| Compound | Symmetry | System | Method | Seebeck coefficient S at T = 600 K and doping concentration 1e+18 cm⁻³ [uV/K] | Seebeck coefficient S at T = 600 K and doping concentration 1e+19 cm⁻³ [uV/K] | Seebeck coefficient S at T = 600 K and doping concentration 1e+20 cm⁻³ [uV/K] | Seebeck coefficient S at T = 600 K and doping concentration 1e+21 cm⁻³ [uV/K] |
|---|---|---|---|---|---|---|---|
| Ge3Si13 | P1 | holes | HSE06+SOC | 584 | 387 | 201 | 60 |
| AgAsSe3F6 | C2/m | holes | r2SCAN+SOC | 745 | 547 | 349 | 161 |
| MgZnS2O8 | P21/c | holes | HSE06+SOC | 815 | 617 | 419 | 222 |
| MgKP | P4/nmm | holes | r2SCAN+SOC | 737 | 539 | 342 | 158 |